Computed values

[r²SCAN] S at the Σ3 symmetric tilt boundary with (111) boundary plane and [1-10] tilt axis in fcc Rh, substituting for Rh on the boundary plane, one solute atom per 0.75 nm² (remark: this method missed its lab check): segregation energy from a substitutional site in bulk Rh (negative if bound) = -0.08 eV